Simulation summary

DFT-PBEsol run on clean Ir(111), band of the Si-Cl stretch of Cl bonded to Ir and Si (mixed with the symmetric Ir-Si stretch of SiH bonded to Cl and two Ir; the higher in wavenumber of 2 such; one mode per cell) at the reacting site before the step SiH2Cl* → SiH2* + Cl* (earlier: SiH2Cl2 dissociates at its bond to Cl), 1.0 nm² cell (remark: such values missed their lab check in r2SCAN+rVV10; one H had left the Si atom beforehand, which the equation doesn't show) finished: harmonic vibrational wavenumber ν̃ = 444 cm-1
optB88-vdW//rev-vdW-DF2 run on I adatom on Al/Rh-terminated RhAl(110) at an initial O coverage of 8.9 nm⁻², 1.01 nm² cell (remark: the same calculation in rev-vdW-DF2 missed its lab check on clean surfaces; the surface itself rearranges; may include a further rebuilding of the surface) finished: energy of adsorption (negative = exothermic) = -2.47 eV, adsorption energy penalty vs. the clean surface (positive = weaker binding) = 0.60 eV
r2SCAN on HSE06 geometries run on diamond cubic Si (space group Fd-3m), substitutional In neighboring Cr at an interstitial site, charge +1, spin 2, about Cs symmetry, nucleus: Si with 4 Si at 2.32 to 2.36 Å, 4.84 Å from the atom with the most spin, mean of 2 alike (remark: the isotropic part lacks core polarization) finished: isotropic hyperfine constant a(²⁹Si) = -6.04 MHz, anisotropic part b of the silicon-29 hyperfine interaction (where A∥ = a + 2b) = -0.26 MHz
rev-vdW-DF2 run on reaction CoCp(CO)2(g) + 5 O2(g) → Co(s) + 5 CO2(g) + 2 CO(g) + 5/2 H2(g) (remark: this method missed its lab check, putting depositions too far uphill) finished: electronic reaction energy ΔEr = -18.58 eV, reaction free energy at 200 °C with each gas at 1 bar = -20.96 eV, reaction free energy at 300 °C with each gas at 1 bar = -21.38 eV, reaction free energy at 400 °C with each gas at 1 bar = -21.80 eV
PBEsol on HSE06 geometries run on amorphous HfO2/amorphous InGa3Zn2O8 heterostructure, O vacancy with added 2 F (charge 0; 0.2 Å into the amorphous HfO2 from the interface; nearest its centre are F at 1.1 Å, F at 1.3 Å and Hf at 1.9 Å) in a stack (remark: atoms' shifts narrowly missed their lab check; one small model of the interface; includes a wider rearrangement of the stack; a lower structure may be missing) finished: initial-state shift in the 1s binding energy of one oxygen atom caused by the defect centered 4.0 Å away = -0.03 eV
r2SCAN ΔSCF on r2SCAN+rVV10 geometries run on HfO2(001) (monoclinic, clean surface), surface Hf atom (bonded to 6 O; 0.8 Å below the adsorbate-free surface's top heavy atom) beside intact adsorbed SiMe3Cl, coverage 0.95 per nm² (remark: its lab check passed, but had no case like this; the surface is metastable, as it has a lower form; its calibration, in a metal, may not carry over; at best metastable, as a reacted form is lower; a bond of the surface opens; less sure for a transition metal in a compound) finished: Hf 4f7/2 binding energy (referenced to the vacuum level of the adsorbate-free surface, calibrated to one measured line) = 21.90 eV
r2SCAN+rVV10 run on Ba,Nb-codoped polar orthorhombic HfO2 (Pca2₁) with 3.12% Ba and 6.25% Nb on the cation sites, stress-free, one quasi-random Hf29Nb2BaO64 cell, uniform polarization reversal through the tetragonal structure (remark: not checked against measurements) finished: polarization reversal barrier = 65.6 meV per formula unit, energy offset of the reversed-polarization state from the starting state, without dopant migration = -7.8 meV per formula unit, half of the polarisation reversal 2P_s along the c-axis = 54.1 μC cm⁻²
optB86b-vdW on r2SCAN geometries run on NiSi (space group Pnma), Sc substitutional on Si (remark: not checked against measurements) finished: heat of solution of scandium (references: bulk Sc and bulk Si) = 0.05 eV
TASK on r2SCAN+rVV10 geometries run on As-substituted 2H-MoTe2 (P63/mmc, 1.56% of Te replaced, N_As = 4.1×10²⁰ cm⁻³), bulk layered crystal, periodic array of neutral dopants, at the undoped r2SCAN+rVV10 lattice, no spin-orbit coupling (remark: the same calculation in HSE06 missed its lab check; the sampled k-points may miss some valleys) finished: absorption-edge blueshift for the pristine host with as many holes and a uniform compensating background = 0.087 eV, hole optical mass in the jellium-doped pure host at equal carrier density = 1.11 m₀, bare plasma frequency ωp of the pristine host at equal hole density in a uniform neutralising background = 0.711 eV
rev-vdW-DF2 run on cyclo-CCHCHCHCHCH_ads at the Al/Ru-terminated RuAl(110) surface finished: shortest C-Ru distance (adsorbate C, surface Ru) = 2.11 Å, shortest C-Al distance (adsorbate C, surface Al) = 2.14 Å, shortest H-Ru distance (adsorbate H, surface Ru) = 1.98 Å, r_max(C–C), adsorbate-internal bonds = 1.49 Å, internal C-H bond length of the adsorbate = 1.14 Å
transition-state theory on RPBE//r2SCAN+rVV10 run on clean α-quartz SiO2(0001) with siloxane-bridge termination, etch step (*O)3SiF + HF(g) + NH3(g) → (*O)2SiF2 + *OH + NH3(g) (HF breaking the Si-O back bond, with NH3 as the proton's relay; once the site has reacted with 1 HF), 1.44 nm² cell (remark: r2SCAN+rVV10 missed its lab check on barriers) finished: log base 10 of the per-second reaction rate constant of the adsorbed species at 25 °C = 3.4, log base 10 of the per-second reaction rate constant of the adsorbed species at 250 °C = 6.6, log base 10 of the per-second reaction rate constant of the adsorbed species at 600 °C = 8.4
DFT (r2SCAN) run on amorphous Ga2O3, O atom (bonded to 3 Ga; 3.41 Å from the defect) at interstitial H (charge -1; as a hydroxyl; nearest metals Ga at 2.5 Å, Ga at 2.5 Å, Ga at 2.7 Å, Ga at 2.9 Å and Ga at 3.1 Å) (remark: not checked against measurements; a learned potential made the glass; metals trap two of the electrons; without the cell's charged background, about 0.2 eV higher per unit of positive charge; with the core hole its sign may differ) finished: O 1s BE shift (initial state only) vs. mean O BE of the defect-free film = -0.30 eV, change in the atom's initial-state O 1s binding energy on introducing the defect = -0.03 eV